| compound | theory | remark | triplet energy relative to the singlet state [kJ/mol] |
|---|---|---|---|
| gaseous Pt(N(CH3)2)F5 | PW6B95-D3(BJ)//ωB97X-D3(BJ) | spin-contaminated; a species has a lower, rearranged form; strong spin-orbit coupling is left out | 18.9 |
| gaseous MoH2(EtCp)(HCOO) | ωB97M-V//ωB97X-D3(BJ) | - | 1.2 |